DFT results

With r2SCAN meta-GGA, we obtain for Pd12SnSb3 (P4/mmm) a mean Bader charge (Pd) of -0.22 e, a mean Bader charge (Sn) of 0.85 e and a mean Bader charge (Sb) of 0.61 e.